formula, space group, theory, density of states within about 0.2 eV of the Fermi energy [states/eV per atom], average electron speed at the Fermi level [10⁵ m/s]
HfRh3, Pm-3m, RPBE, 0.898, 4.222